HSE06+D3(BJ) gives WVS3Se (space group P3m1) (+1.5% equibiaxial strain in (0001)) a density of states within about 0.2 eV of the Fermi level of 0.066 states/eV per atom, a spin polarisation near the Fermi level of 55.41 %, a largest spin moment on one atom of 1.107 μB, an energy relative to the unstrained cell of 5.120 meV/atom and a mean in-plane stress, positive in tension of 3.409 GPa.

HSE gives ZrGe (zirconium monogermanide) (space group Cm) (pressure: 3 GPa) a calculated band gap of 0.00 eV. In experiments on ZrGe (Pnma) at ambient pressure, the band gap is 0 eV (metallic, no gap).

PBEsol+DMFT predicts that isoferroplatinum (FePt3) (-0.8% equibiaxial strain in (001)) (remark: not the ground state) has a largest lasting moment of a d shell in the paramagnet of 2.893 μB and a largest instantaneous moment of a d shell of 3.034 μB.

HISS predicts that AuBiS2 (space group R-3m) has a calculated smallest direct gap of 2.642 eV.

HSE gives Au2Ga2Se3Te (space group C2) (remark: without LO-TO splitting) a highest zone-center phonon of 244 cm⁻¹.

GGA-PBEsol predicts that CsAgHfF6 (space group P312) (remark: without LO-TO splitting) has a highest zone-center phonon of 566 cm⁻¹.

PBEsol+U gives CdZn3Se3Te (space group P3m1) (+1.5% [11-20] uniaxial strain) a volume of 25.3 Å³ per atom.

GFN1-xTB (tight binding) gives Zr3SeS2 (space group R32) a shear modulus (Hill average) of 33.15 GPa, a Young's modulus (Hill average) of 83.88 GPa, a highest zone-centre vibration of the computed cell of 218.4 cm⁻¹, an energy of mixing from ZrS and ZrSe in the P-6m2 structure of -12.76 meV/atom, a Poisson's ratio (Hill average) of 0.265 and a longitudinal speed of sound in a polycrystal of 4.304 km/s.

r²SCAN gives BaGa2Te4 (space group P4/nbm) (at the lattice parameters of BaIn2Te4) a mean distance to the nearest neighbour of 2.817 Å and a mean distance from the Ga site to its 4 nearest neighbours of 2.678 Å.

DD-r2SCANH predicts that RbClF (space group I4/mmm) (on the lattice of CsClF) has a calculated band gap of 7.20 eV.

r2SCAN+SOC predicts that ordered Ta0.5Nb0.5V2 (space group F-43m) has a volume of 15.0 Å³ per atom.

GGA-PBEsol predicts that BaPdTe (space group I41md) has an elastic constant C33 of 118.6 GPa, an elastic constant C44 of 21.14 GPa, a Poisson's ratio (Hill average) of 0.317, a longitudinal speed of sound in a polycrystal of 3.598 km/s, a transverse speed of sound in a polycrystal of 1.862 km/s and an elastic Debye temperature of 203.6 K.

PET-OMat-S (machine-learned potential) predicts that V4WRu (space group P4/mmm) has a highest zone-centre vibration of the computed cell of 326.4 cm⁻¹.

MACE-MPA-0 (machine-learned potential) predicts that Li2Si (space group R-3m) has a formation energy of -0.22 eV per atom.

r²SCAN gives Rh4Bi4Se3S (space group R3) (+1.6% [11-20] uniaxial strain) (remark: without LO-TO splitting) a highest zone-center phonon of 290 cm⁻¹.

HSEsol predicts that Ti3Co2PtGe3 (space group R32) has a calculated band gap of 0.00 eV.